Computed values

## MnFe4Al3 [P4/mmm], (110) surface, 6.0 Å film
DFT-HSE06 results
theoretical band gap: 0.00 eV

## In8Se, thin (100)-oriented layer, ≈11-Å-thick layer
DFT-PBEsol results
theoretical band gap: 0.00 eV

## Sn3Ag2La2 [P2_1/m], neutral missing La atom (v_La) (12-fold site), 28-atom cell, μi = μi(pure element)
DFT (LDA) results
remark: doubtful: it includes the strain energy of another functional's geometry
formation energy: 3.74 eV

## LaInAl [P-6m2], (11-20) surface, 11.9 Å film
vdW-DF3-opt1 results
remark: doubtful: it includes the strain energy of another functional's geometry
surface energy: 1.14 J/m²

## NiFeCu2Zr8 [P422]
DFT-PBEsol results
volume: 18.0 Å³ per atom

## In2Ni4La3 [C2/m]
DFT-PBEsol results
formation energy: -0.39 eV per atom

## La3Co2Si2N3 [I4/mmm]
DFT-HSE06 results
density of states within about 0.2 eV of the Fermi level: 0.222 states/eV per atom

## ReW3S7Se [P3m1], Te-for-S substitution (Te_S) (site 7 of 7), 1/21 substitution
rVV10 results
substitution energy: 1.61 eV

## alpha-PbO2-type titanium dioxide, Ag-for-Ti substitution (Ag_Ti), 25% Ag-doped
PBEsol+SOC results
remark: doubtful: the moment doesn't fit the electron count, so bands are partly filled on this k-mesh
net spin moment of the cell: 0.759 μB
largest spin moment on one atom: 0.226 μB
largest orbital moment on one atom, in size: 0.017 μB

## BiAu3Mg2 (101) [P4/mmm], 15.8 Å thick layer
rVV10 results
density of states within about 0.2 eV of the Fermi level: 0.391 states/eV per atom

## Au3Y [Pmmn]
AM05 results
remark: doubtful: it includes the strain energy of another functional's geometry
formation energy: -0.70 eV per atom

## HgCd4S2Se3 (11-20) [R3m], 4.2 Å thick layer
TASK results
ionization energy: 5.94 eV

## barium cuprate (10-10) [P3_121], 16.3 Å thick layer
DFT-PBEsol results
surface energy: 0.69 J/m²

## zinc telluride [F-43m], Ir-for-Zn substitution (Ir_Zn), 1/16 substitution
DFT-HSE06 results
theoretical widest gap near the Fermi level: 1.110 eV
theoretical gap between filled and empty levels: 1.110 eV
net spin moment of the cell: 3 μB
largest spin moment on one atom: 1.568 μB
measured: undoped ZnTe (F-43m): band gap 2.26 eV (298 K)

## Sn3FeLa [I4mm], Co-for-Fe substitution (Co_Fe), 1/5 substitution
OFR2 results
remark: doubtful: it includes the strain energy of another functional's geometry
substitution energy: -0.63 eV

## zinc-blende GaP [F-43m]
WC results
theoretical widest gap near the Fermi level: 1.483 eV
theoretical gap between filled and empty levels: 1.483 eV
measured: band gap 2.24 eV (300 K)